Calculated properties

monoclinic Sn4Ag2Sr3 in C2/m by r2SCAN => real dielectric function ε1(633 nm) 9.1, imaginary part of the dielectric function at 633 nm 12
tetragonal Al2Ga2In in P4/mbm by r2SCAN => real dielectric function ε1(633 nm) -58, imaginary part of the dielectric function at 633 nm 21
cubic CdCu4Yb in F-43m by r2SCAN => real dielectric function ε1(633 nm) -4.0, imaginary part of the dielectric function at 633 nm 18
orthorhombic In6Ni3La in Pmmn by r2SCAN => real dielectric function ε1(633 nm) -0.17, imaginary part of the dielectric function at 633 nm 20
trigonal SnNi10P3 in P-3m1 by r2SCAN => real dielectric function ε1(633 nm) -3.0, imaginary part of the dielectric function at 633 nm 18
Zr2TcIr in Fm-3m by r2SCAN => real dielectric function ε1(633 nm) 9.6, imaginary part of the dielectric function at 633 nm 29
trigonal AlNi6La2 in P-3m1 by r2SCAN => real dielectric function ε1(633 nm) -2.2, imaginary part of the dielectric function at 633 nm 24
hexagonal Al2Pd3Y3 in P6_3/mcm by r2SCAN => real dielectric function ε1(633 nm) -4.2, imaginary part of the dielectric function at 633 nm 18
trigonal Fe2TiP2 in P-3m1 by r2SCAN => real dielectric function ε1(633 nm) 2.9, imaginary part of the dielectric function at 633 nm 18
hexagonal AuHf4PN2 in P-6m2 by r2SCAN => real dielectric function ε1(633 nm) -3.5, imaginary part of the dielectric function at 633 nm 21
orthorhombic IrCa2Ge3 in Fmmm by r2SCAN => real dielectric function ε1(633 nm) -1.7, imaginary part of the dielectric function at 633 nm 11
YPtAl4 in Cmcm by r2SCAN => real dielectric function ε1(633 nm) -3.1, imaginary part of the dielectric function at 633 nm 24